Simulation summary

Within r2SCAN on r2SCAN+rVV10 geometries, an N atom (bonded to 3 C, and to Ru of the surface) of intact adsorbed NMe3 on bare Ru(0001) surface (adsorption density 0.99 nm⁻²) is found to have an atoms-in-molecules (AIM) charge on N in the ground state of -1.09 e, a Bader charge of N with the core hole (hole charge included) of -1.12 e and a core-hole-induced increase in the adsorbate's Bader electron count (overestimates CT) of 0.41.
The reaction O-H* + Hf(MeCp)2Me(OMe) → O-Hf(MeCp)2(OMe)* + CH4 (Hf(MeCp)2Me(OMe) = methoxo(methyl)bis(methylcyclopentadienyl)hafnium) at a full inhibitor layer of butylphosphonic acid (bound by BuPO3H2 + OH* → PC4H10O3* + H2O; 3.4 per nm²), less one molecule per cell, on amorphous SiO₂ surface bearing 4.1 OH groups per nm² (surface cell area 1.45 nm², p = 10 Pa) was studied in transition-state theory on ωB97M-V//r2SCAN+rVV10 (remark: not checked against measurements; a spectator ligand has slipped on or left its metal; one patch of a glass that a learned potential made; the slab has a lower form; with estimated vibrations), where its log10(net TOF / s⁻¹) at 150 °C, without competing reactions equals -10.7, its log10(net TOF / s⁻¹) at 250 °C, without competing reactions equals -9.3 and its log10(net TOF / s⁻¹) at 350 °C, without competing reactions equals -8.4.
Within HSE06 ΔSCF on r2SCAN+rVV10 geometries, a C atom (in C2H6Al; bonded to 3 H and Al; one of 2 alike) of the adsorbed product of the step Si-H* + AlMe3 → Si-AlMe2* + CH4 on H-covered Si(100)-p(2×1) with all dimers doubly occupied (one H per dimer Si) (adsorption density 0.85 nm⁻²) (remark: not checked against measurements; the product may have lower forms) is found to have a chemical shift of the carbon 1s binding energy relative to carbon bound to 3 H and Al in vapour-phase trimethylaluminium of -0.93 eV.
Interstitial N in alpha-Al2O3 (R-3c) (charge +1, spin 1, about C1 symmetry) was studied in HSE06 (remark: such values missed their lab check; a lower, rearranged state exists; the ground state is unsure; not corrected for spin contamination), where its ZFS parameter D (spin-spin only) equals 33961 MHz and its spin-spin ZFS parameter abs(ESS) equals 175 MHz.
the decomposition of surface-bound CHCHCHCHCH to surface-bound CHCHCCHCH and hydrogen adatom on Mo(110) was studied in rev-vdW-DF2, where its breaking C-H bond distance at the TS equals 1.54 angstrom, its modulus of the imaginary harmonic frequency of the transition structure on a rigid slab equals 970 cm-1, its transition-state net Bader charge of the adsorbate equals -1.97 e and its change in forward activation energy on including zero-point energy equals -0.19 eV.
The etch step *Hf + *OH + HCl(g) → *Hf-Cl + H2O(g) (HCl turning OH into H2O; once the site has reacted with 1 HCl) on clean amorphous HfO₂ surface (cell area 1.19 nm²) was studied in r2SCAN+rVV10 (remark: one patch of a glass that a learned potential made), where its zero-point energy correction to the activation barrier, relative to the adsorbed state equals -0.04 eV, its ZPE correction to ETS (referenced to separated reactants) equals 0.00 eV, its ΔZPE_ads (before reaction) equals 0.04 eV and its ΔE_ZPE for the reaction, from isolated reactants to isolated products equals 0.04 eV.
the gas-phase reaction ZrCp2(OH)2 → ZrCp2(OH) + OH was studied in CCSD(T)//PBE0-D3(BJ) (remark: not checked against measurements), where its BDE at 298 K equals 441.4 kJ mol⁻¹.
In_Zn at the (0001) I1 stacking fault in hexagonal zinc oxide (ZnO) (P6₃mc, #186) (net charge +1 e) was studied in r2SCAN, where its Bader charge of In at the site nearest the fault plane equals 1.83 e, its dNN(In), site closest to fault plane equals 2.056 angstrom, its QTAIM charge of In at a site remote from the fault equals 1.84 e and its In nearest-neighbour distance far from the fault plane equals 2.056 angstrom.